DFT results

Crystal & Space group & Case & Theory & Remark & Result \\
\hline
monoclinic Ag$_2$MgSiSe$_3$S & Cm & - & r²SCAN & - & nearest neighbours (Si–S) 2.15 Å; nearest neighbours (Si–Se) 2.29 Å; nearest neighbours (Mg–S) 2.49 Å; nearest neighbours (Ag–S) 2.52 Å \\
o-zirconium(IV) nitride & - & $\mathrm{Li_{i}}$ center, reservoirs: phases into which the host would decompose & r²SCAN with HSE06 band edges & - & formation energy with Fermi level in mid gap 1.35 eV \\
rhombohedral thorium(IV) nitride (Th$_3$N$_4$) & R-3m & (0001) surface, N termination above Th, from the bulk band edges & HSE & - & ionization potential 4.86 eV \\
tetragonal Ca$_4$GeSe$_5$ & I4 & (110) surface, CaSe termination above CaSe, CaSe and CaSe, from the bulk band edges & HSE & - & electron affinity 2.08 eV \\
orthorhombic YGaS$_3$ & Ama2 & $\mathrm{Mg_{Y}}$ center & r²SCAN+rVV10 with HSE06 band edges & - & zero phonon line (electron capture at charge 0) 2.14 eV; relaxation energy (electron capture at charge 0) 0.68 eV; mean phonon energy (electron capture at charge 0) 28 meV; lower bound on the Huang Rhys factor (electron capture at charge 0) 23.9; classical barrier to nonradiative capture (electron capture at charge 0) 0.78 eV; emission peak if radiative (electron capture at charge 0) 1.46 eV \\
TmCr4Al8 & I4/mmm & (100) surface, ending in TmAl4 over Al & r²SCAN & - & work function 4.34 eV \\
monoclinic C$_{14}$H$_{14}$N$_8$NiO$_2$ & P2$_1$/c & - & r²SCAN+rVV10 & - & exfoliation energy 20.9 meV/Å²; exfoliation energy 17 meV/atom; layer ionisation energy 6.01 eV; layer electron affinity 4.02 eV; layer net moment 2 μB per formula unit \\
monoclinic SrLaMgTaO$_6$ & Pc & $\mathrm{N_{O}}$ center, 2a site at (0.5, 0.03, 0.71) & r²SCAN with HSE06 band edges & further charges may be stable & emission width at 300 K (electron capture at charge 0) 0.71 eV \\